Simulation summary

We ran r2SCAN+rVV10, against HSE06's band edges on a Cd vacancy defect in Ba2CdSe3 (Pnma, no. 62) and found that its donor CTL below the CB minimum is 2.25 eV, its acceptor charge transition level referenced to the VBM is 0.92 eV and its distance of the deepest charge transition level from the closer band edge is 0.92 eV. When a (100) slab of Ti4CO5 (C2, no. 5) (slab: large) is calculated with the study of adsorption in BEEF-vdW (on RPBE's structures), the standard deviation of the hydrogen adsorption energy over the BEEF-vdW ensemble is 0.09 eV. When SrAl2 (Imma, no. 74) is calculated with r2SCAN, the mass density is 3.12 g/cm3, the energy relative to the most stable decomposition products is -9 meV/atom, the cohesive energy per atom is 3.29 eV/atom and the D(EF) is 0.17 per eV per atom. In experiments on SrAl2 (Imma), the density is 3.12 g/cm³ (orthorhombic). We ran r2SCAN on CaIn2O4 (Pnma) and found that its E_form is -2.26 eV/atom. When Th2Fe2Ge2N (C2/m, no. 12) is calculated with r2SCAN, the magnetic moment per atom is 0.75 μ_B/atom. When Ni5Sn (C2/m, no. 12) is calculated with r2SCAN (remark: the magnetic order is undecided), the magnetic moment per atom is 0.29 μ_B/atom. When Ca4As2S (I4/mmm, no. 139) is calculated with HSE06, the magnetic moment per atom is 0.00 μ_B/atom. When YNiAl3 (Pnma, no. 62) is calculated with r2SCAN, the average energy of a set of vacancies is 1.93 eV.